Calculations on dissociation of adsorbed Si2H6 into 2 adsorbed SiH3 on Ru(0001) at a Si precoverage of 11.8 nm⁻² (cell cross-section 1.02 nm^2) with RPBE//rev-vdW-DF2 (remark: the layer has a lower arrangement that the search missed; a lower path, on which other bonds change too, may exist; the reactant is unbound in this method, so this means little) yield an Ea from the adsorbed reactant of 0.93 eV.
With rev-vdW-DF2, we obtain for formation of cyclo[C(CH2CH3)CH2CH2CHCHCH]* and H* from cyclo[C(CH2CH3)CH2CH2CH2CHCH]* on the Mo(111) facet (remark: this method missed its lab check) an Ea from the adsorbed reactant of 0.23 eV.
With rev-vdW-DF2, we obtain for the reaction CHNH2* → CHNH* + H* on Rh(111) (remark: this method missed its lab check) an Ea from the adsorbed reactant of 1.01 eV.
With r2SCAN+rVV10//rev-vdW-DF2, we obtain for the splitting of adsorbed H2 into 2 adsorbed hydrogen atoms on the iridium (111) surface carrying 2.9 CH2CHCH2 species per square nanometer (cell cross-section 1.03 nm^2) (remark: the same calculation in rev-vdW-DF2 missed its lab check on clean surfaces' barriers; the saddle is mainly another motion than the bond's breaking) an Ea from the adsorbed reactant of 0.08 eV, an ETS − E(separately adsorbed products) of 1.31 eV and an ETS relative to the gas-phase reactant of -0.03 eV.